## amorphous HfO2 with 6.7 OH per nm², then modified (added HF: 1.7 per nm²), recoil ejection of HfF(OH) from the surface, outward momentum normal to the surface imparted to the entire HfF(OH) moiety, attached via 4 Hf–O bonds with its Hf lying 2.06 Å beneath the topmost atom, 1.19 nm² simulation cell, 0 K
r2SCAN molecular dynamics results
remark: not checked against measurements; a learned potential made the glass
estimated residual outward kinetic energy of HfF(OH)<sub>3</sub> after escape, for a recoil energy of 13.55 eV: 3.13 eV
estimated residual outward kinetic energy of HfF(OH)<sub>3</sub> after escape, for a recoil energy of 22.59 eV: 11.06 eV